First-principles data

formula & symmetry & case & functional & remark & surface formation energy [J/m^2] \\
\hline
monoclinic RhSnY$_{2}$ (1 0 0) surface & P2$_{1}$/m, monoclinic & 17.4 Å thin film & HISS & doubtful: it includes the strain energy of another functional's geometry & 1.13 \\
tetragonal Hf$_{3}$Pd$_{2}$Ru (1 1 0) surface & P4/mmm, tetragonal & 4.5 Å thin film & LDA & doubtful: it includes the strain energy of another functional's geometry & 2.00 \\
SrMgPd4Sn2 & R-3m & (11-20) surface, 6.8 Å film & r2SCAN+D3(BJ)-ATM & - & 1.14 \\
orthorhombic copper germanium selenide (0 1 0) surface & - & 11.7 Å thin film & LDA & doubtful: it includes the strain energy of another functional's geometry & 0.44 \\
tetragonal Co$_{4}$Rh (1 0 1) surface & I4/mmm, tetragonal & 10.1 Å thin film & LDA & doubtful: it includes the strain energy of another functional's geometry & 3.25 \\
BaSrCrO4 & P21/m & (100) surface, 11.1 Å film & PBEsol & - & 0.66 \\
rhombohedral B$_{3}$V (11$\bar{2}$0) surface & R$\bar{3}$m, rhombohedral & 5.8 Å thin film & HSEsol & doubtful: it includes the strain energy of another functional's geometry & 3.69 \\
orthorhombic HfNb$_{2}$Sb (0 0 1) surface & Cmcm, orthorhombic & 7.1 Å thin film & HSE06 & doubtful: it includes the strain energy of another functional's geometry & 2.00 \\
GaI2 & C2 & (100) surface, 8.2 Å film & rMS-RPBEl & doubtful: it includes the strain energy of another functional's geometry & -0.04 \\
hexagonal LuRhSn (10$\bar{1}$0) surface & P$\bar{6}$2m, hexagonal & 19.5 Å thin film & HSE12s & doubtful: it includes the strain energy of another functional's geometry & 1.48 \\
In2Al2AsSb3 & P3m1 & (11-20) surface, 4.4 Å film & MACE-MPA-0 (machine-learned potential) & - & 0.38 \\
orthorhombic Ag$_{2}$Te$_{3}$ (0 1 0) surface & Immm, orthorhombic & 8.7 Å thin film & PET-OMAD-S (machine-learned potential) & - & 0.41 \\
CoCrAs2 & Pmn21 & (100) surface, 6.9 Å film & r2SCAN+rVV10 & doubtful: it includes the strain energy of another functional's geometry & 1.58 \\
orthorhombic Ni$_{2}$SnY$_{2}$ (0 1 0) surface & Immm, orthorhombic & 8.3 Å thin film & LDA & doubtful: it includes the strain energy of another functional's geometry & 1.46 \\
monoclinic InPd$_{3}$Sn (1 0 0) surface & C2/m, monoclinic & 19.4 Å thin film & N12 & doubtful: it includes the strain energy of another functional's geometry & 1.02 \\
tetragonal InS$_{4}$Sc$_{8}$ (1 0 1) surface & I4/m, tetragonal & 3.4 Å thin film & r²SCAN & - & 1.22 \\
tetragonal AuPSr (1 0 0) surface & I4$_{1}$md, tetragonal & 10.7 Å thin film & r2SCAN+D3(BJ) & - & 1.17 \\
tetragonal HfPd$_{2}$Pt (1 0 0) surface & I4/mmm, tetragonal & 7.9 Å thin film & r2SCAN+D3(BJ) & - & 2.56 \\
cubic IrSiSr (0 0 1) surface & P2$_{1}$3, cubic & 6.4 Å thin film & HSE06 & doubtful: it includes the strain energy of another functional's geometry & 1.13 \\
cubic IrRhSiZn (1 1 0) surface & F$\bar{4}$3m, cubic & 10.4 Å thin film & PBEsol & - & 1.45 \\
monoclinic Hf$_{2}$N$_{2}$O (0 1 0) surface & P2$_{1}$/m, monoclinic & 3.4 Å thin film & HISS & doubtful: it includes the strain energy of another functional's geometry & 1.48 \\
tetragonal Al$_{2}$Ni (1 0 0) surface & I4/mmm, tetragonal & 4.0 Å thin film & PBEsol & - & 1.62 \\
monoclinic Cs$_{2}$MoO$_{2}$S$_{2}$ (0 0 1) surface & C2/c, monoclinic & 4.4 Å thin film & PBEsol & - & 0.12 \\
Co2NiCu3 & P3m1 & (11-20) surface, 3.7 Å film & r²SCAN & - & 2.16 \\
tetragonal AlCaGePt$_{2}$ (1 0 0) surface & P4/nmm, tetragonal & 8.2 Å thin film & LDA & doubtful: it includes the strain energy of another functional's geometry & 1.25 \\
triclinic BH$_{3}$Na (1 1 0) surface & P$\bar{1}$, triclinic & 11.2 Å thin film & LDA & doubtful: it includes the strain energy of another functional's geometry & 0.25 \\
monoclinic Mo$_{3}$V$_{8}$ (1 0 0) surface & C2/m, monoclinic & 10.7 Å thin film & HSE06 & doubtful: it includes the strain energy of another functional's geometry & 2.99 \\
Ti5ZnSb2 & I4/mcm & (101) surface, 11.4 Å film & LDA & doubtful: it includes the strain energy of another functional's geometry & 1.95 \\
monoclinic BeHg$_{5}$Te$_{6}$ (0 1 0) surface & Cm, monoclinic & 6.7 Å thin film & SCAN & doubtful: it includes the strain energy of another functional's geometry & 0.16 \\
monoclinic Cu$_{2}$GeO$_{3}$ (0 1 0) surface & Cc, monoclinic & 5.3 Å thin film & HISS & doubtful: it includes the strain energy of another functional's geometry & 0.95 \\
monoclinic potassium tetraiodoaurate (KAuI$_{4}$) & P2$_{1}$/c, monoclinic & (0 0 1) facet, 20.3 Å thin film & vdW-DF-cx & doubtful: it includes the strain energy of another functional's geometry & 0.23 \\
orthorhombic perovskite calcium zirconate (0 0 1) surface & - & 8.3 Å thin film & MS1 & doubtful: it includes the strain energy of another functional's geometry & 1.16 \\